Simulation summary

Task: estimate the r2SCANh result for monoclinic Li3Sb2(BO3)3 (P2_1/c, monoclinic).
Answer: magnetic moment 0.0 μB/atom